At the r²SCAN level, the recoil ejection of OH from the surface of GaAs(110) fully terminated with OH on the top Ga atoms and H on the top As atoms, one per atom (center-of-mass impulse on OH along the outward normal, with its O atom 0.49 Å below the highest atom and 1 O-Ga bond to the substrate, cell area 1.35 nm², T = 0 K) shows an O–Ga bond length to the surface before the recoil of 1.82 Å, an O-H bond length within the group before the kick of 0.97 Å, a total QTAIM charge of the group prior to recoil of -0.64 e, a net Bader charge of the kicked oxygen atom prior to recoil of -1.26 e and a mean Bader charge on the bonded Ga neighbors before the kick of 1.09 e.